DFT results

the reaction H2* → 2 H* on Si-terminated tetragonal MoSi2(112) precovered with 14.5 O per nm², 1.24 nm² cell by RPBE//rev-vdW-DF2 (remark: the layer has a lower arrangement that the search missed; the surface itself rearranges; may include a further rebuilding of the surface; it binds differently on the clean surface) → energy of the transition state less that on the clean surface, both relative to the gas 0.61 eV
the reaction CNC(CH2)NC* → CH2CNC* + CN* on Ru(0001) precovered with 3.9 CN per nm², 1.02 nm² cell by RPBE//rev-vdW-DF2 → energy of the transition state less that on the clean surface, both relative to the gas 0.80 eV
reaction Ru(acac)2(CO)2* → Ru(acac)2(CO)* + CO* on Al-terminated RuAl(100) precovered with 1.9 acac per nm², 1.61 nm² cell, acac: acetylacetonate by RPBE//rev-vdW-DF2 (remark: the barrier may be too high, as the path starts above the reactants' lowest state; the saddle has no imaginary mode on a rigid slab; the clean surface was searched harder than the layer; it binds differently on the clean surface) → energy of the transition state less that on the clean surface, both relative to the gas 1.23 eV
surface dissociation step H2(ad) → 2 H(ad) on molybdenum(110) with a pre-existing chlorine coverage of 8.9 atoms per nm², 1.12 nm² cell by RPBE//rev-vdW-DF2 (remark: it binds differently on the clean surface) → energy of the transition state less that on the clean surface, both relative to the gas 1.01 eV
elementary step C2H5* → C2H4* + H* on the Al-terminated (001) surface of θ-phase CuAl2 at a preadsorbed O coverage of 10.9 nm⁻², 1.46 nm² cell by RPBE//rev-vdW-DF2 (remark: the layer has a lower arrangement that the search missed; the surface itself rearranges; may include a further rebuilding of the surface) → energy of the transition state less that on the clean surface, both relative to the gas 0.04 eV
reaction N2H4* + F* → NH2NH* + HF* on Ir(111) precovered with 11.6 F per nm², 1.03 nm² cell by r²SCAN+rVV10//rev-vdW-DF2 (remark: the same calculation in rev-vdW-DF2 missed its lab check on clean surfaces' barriers) → energy of the transition state less that on the clean surface, both relative to the gas -2.02 eV
reaction Si3H8* + Cl* → SiH3SiH2SiH2* + HCl* on Si-terminated C54-TiSi2(111) precovered with 10.3 Cl per nm², 1.36 nm² cell by RPBE//rev-vdW-DF2 (remark: the layer has a lower arrangement that the search missed; the barrier may be too high, as the path starts above the reactants' lowest state; the surface itself rearranges; may include a further rebuilding of the surface; it binds differently on the clean surface) → energy of the transition state less that on the clean surface, both relative to the gas 2.96 eV
reaction Ni(tmeda)Cl2* → Ni(CH3N(CH2)CH2CH2N(CH3)CH3)Cl2* + H* on Ni/Si-terminated NiSi(111) precovered with 2.6 Si per nm², 1.54 nm² cell, tmeda: tetramethylethylenediamine by optB88-vdW//rev-vdW-DF2 (remark: the same calculation in rev-vdW-DF2 missed its lab check on clean surfaces' barriers; it binds differently on the clean surface) → energy of the transition state less that on the clean surface, both relative to the gas 0.61 eV